Pb2SrIrO6 in Fm-3m, under an applied pressure of 3 GPa / DFT-PBEsol / unit cell dimension a 8.342 angstrom / ρ_calc 9.041 g/cc / average nearest-neighbor distance ⟨dNN⟩ 2.135 angstrom / shortest Sr nearest-neighbour distance 2.294 angstrom / maximum first-shell Sr–neighbour separation r_max 2.294 angstrom / (V − V0)/V0 -2.354 %
CdSe in P3221 / SCAN / computed lowest direct bandgap 1.028 eV; vs lab value: CdSe (hexagonal, P63mc): band gap = 1.74 eV